r2SCAN+SOC gives Pb at the Sn position in SnNiZr4 (P4/mcc, no. 124) (site fraction 1/4) a substitutional energy of 0.72 eV.
DFT (PBEsol) gives the (100) surface of Ga2AgPt2 (P4/mbm, no. 127) (3.7 Å thick film) a density of states N(E) averaged over approximately E_F ± 0.2 eV of 0.465 states/eV per atom.
TM predicts that Pb at the Si position in Ti5Si2Bi (Fmmm, no. 69) (site fraction 1/8) has a density of states N(E) averaged over approximately E_F ± 0.4 eV of 0.989 states/eV per atom.
r2SCAN meta-GGA gives Sr substituting for Rb in Rb4KF5 (I4/m) (1 in 12) a cell parameter a of 8.890 Å, a c-axis length of 5.611 Å, an avg. dopant–NN distance (6 neighbors) of 2.453 Å and a volume change per atom of 2.308 %.
HSE06 hybrid DFT gives the (110) surface of Cu2NiLa (P-1, no. 2) (12.1 Å thick film) a density of states N(E) averaged over approximately E_F ± 0.2 eV of 0.372 states/eV per atom.
r2SCAN meta-GGA predicts that the (10-10) surface of La2BaSe3 (P-3m1, no. 164) (7.5 Å thick film) has an average nearest-neighbor distance of 2.907 Å, a z_max − z_min of the slab's atomic positions of 6.183 Å and a shortest interatomic distance of 2.794 Å.
r2SCAN meta-GGA predicts that neutral interstitial B in ZnCa4Ba (P4/mmm, no. 123) (24-atom simulation cell) has a largest displacement magnitude among host-lattice atoms of 0.311 Å.
DFT (PBEsol) predicts that the (100) surface of RhV7 (I4/mmm, no. 139) (6.3 Å thick film) has a density of states N(E) averaged over approximately E_F ± 0.2 eV of 1.330 states/eV per atom.
DFT-LDA predicts that the (001) surface of Zn8Ag2Ir (Immm, no. 71) (11.3 Å thick film) has a work function φ of 4.02 eV.
HSE06 hybrid DFT gives I at the Se position (next to 1 Mn and 3 Sb) in MnSb4Se7 (C2/m, no. 12) (site fraction 1/21) (remark: not the ground state) a total spin magnetic moment of the cell of 14 μ_B and a maximum spin magnetic moment on a single atom of 4.482 μ_B.
r2SCAN+SOC gives Ru4Zr5Hf (P4/mmm, no. 123) (remark: doubtful: it includes the strain energy of another functional's geometry) a ΔH_f of -0.57 eV atom⁻¹.
DFT (PBEsol) gives HfNb2B4 (Immm) a Debye temperature from elastic wave velocities of 743.9 K.